Computed values

HSE06 on r²SCAN geometries gives an In atom (neighbours O at 2.08, 2.19, 2.23, 2.27 and 2.34 Å; H at 1.84 Å; nearest metal In at 3.25 Å; 1.84 Å from the defect) at interstitial H (charge -1; as H on metal; nearest metals In at 1.8 Å, In at 2.1 Å, In at 2.8 Å, In at 2.8 Å and In at 2.8 Å) in amorphous In-Ga-Zn-O (In:Ga:Zn = 10:1:1) (remark: such values missed their lab check, which had only other elements; a learned potential made the glass; usually not the lowest form at this charge) a ¹¹⁵In quadrupole coupling C_Q (eQV_zz/h) of -293 MHz and a quadrupolar asymmetry parameter ηQ of 0.46.
HSE06 on r²SCAN geometries gives an In atom (with a share of the trapped electrons; neighbours O at 2.07, 2.17 and 2.19 Å; nearest metal Ga at 2.66 Å; 1.62 Å from the defect) at an O vacancy (charge 0; the missing O was bonded to 1 In, 1 Ga and 1 Zn; nearest metals In at 1.6 Å, Ga at 1.7 Å, Zn at 2.2 Å, Zn at 3.0 Å and Ga at 3.6 Å) in am-InGaZnO4 (remark: such values missed their lab check, which had only other elements; a learned potential made the glass) a ¹¹⁵In quadrupole coupling C_Q (eQV_zz/h) of 321 MHz and a quadrupolar asymmetry parameter ηQ of 0.59.
HSE06 on r²SCAN geometries predicts that an In atom (bonded to 6 O; 3.63 Å from the defect) at interstitial H (charge -1; as H on metal; nearest metals Ga at 1.8 Å, In at 1.8 Å, Zn at 2.5 Å, In at 2.8 Å and Ga at 2.8 Å) in amorphous In-Ga-Zn-O (In:Ga:Zn = 4:2:3) (remark: such values missed their lab check, which had only other elements; a learned potential made the glass; usually not the lowest form at this charge) has a ¹¹⁵In quadrupole coupling C_Q (eQV_zz/h) of -109 MHz.
r²SCAN with semicore states predicts that an In atom (bonded to 5 O at 2.07 to 2.54 Å) in amorphous In-Ga-Zn-O (In:Ga:Zn = 3:1:2) (no defects, quench #2) (remark: such values missed their lab check, which had only other elements; a learned potential made the glass) has a ¹¹⁵In quadrupole coupling C_Q (eQV_zz/h) of 225 MHz.
LAK on r²SCAN geometries predicts that an In atom (bonded to 6 O and 1 H; to 7 O without the defect; 2.03 Å from the defect) at interstitial H (charge -1; as H on metal; nearest metals In at 1.9 Å, In at 2.0 Å, In at 2.8 Å, In at 2.8 Å and In at 3.3 Å) in amorphous In2O3 (remark: such values missed their lab check, which had only other elements; a learned potential made the glass; usually not the lowest form at this charge) has a ¹¹⁵In quadrupole coupling C_Q (eQV_zz/h) of -127 MHz.
r²SCAN with semicore states gives an In atom (bonded to 4 O at 2.01 to 2.13 Å) in amorphous In-Ga-Zn oxide (In:Ga:Zn = 3:1:1) (defect-free, quenched sample 2) (remark: such values missed their lab check, which had only other elements; a learned potential made the glass) a ¹¹⁵In quadrupole coupling C_Q (eQV_zz/h) of 203 MHz.
HSE06 on r²SCAN geometries predicts that an In atom (bonded to 5 O at 2.09 to 2.16 Å) in amorphous In-Ga-Zn-O (In:Ga:Zn = 2:1:2) (no defects, quench #1) (remark: such values missed their lab check, which had only other elements; a learned potential made the glass; the sign means little, as η is near 1) has a ¹¹⁵In quadrupole coupling C_Q (eQV_zz/h) of -170 MHz.
HSE06 on r²SCAN geometries predicts that an In atom (bonded to 5 O; 3.53 Å from the defect) at interstitial H (charge -1; as a hydroxyl; nearest metals In at 2.6 Å, In at 2.6 Å, Zn at 2.7 Å, In at 2.8 Å and In at 2.8 Å) in amorphous In-Ga-Zn-O (In:Ga:Zn = 4:1:1) (remark: such values missed their lab check, which had only other elements; a learned potential made the glass; metals trap two of the electrons, and in HSE06 such forms are almost never as stable as charge +1) has a ¹¹⁵In quadrupole coupling C_Q (eQV_zz/h) of 170 MHz.